DFT results

Calculations on a surface Ir atom (bonded to 9 Ir, and to Co of the adsorbate; 1.2 Å below the adsorbate-free surface's top heavy atom) beside intact adsorbed CoCp(CO)2 on (2×2)-O_fcc/Ir(111) at θ_O = 0.25 (adsorbed at a surface density of 0.98 × 10¹⁴ per cm²) with r2SCAN+rVV10 (remark: at best metastable, as a reacted form is lower; a bond of the surface opens) yield a minimum bond distance r<sub>min</sub>(Ir–Ir) of 2.66 angstrom, a longest Ir–Ir bond of 2.76 angstrom and a r(Ir_surf–Co_ads) of 2.71 angstrom.